Computed values

1. the gas-phase dissociation SeHMe⁺ → SeMe + H⁺: ωB97M-V//ωB97X-D3(BJ) (remark: not checked against measurements) dissociation energy at 0 K 7.69 eV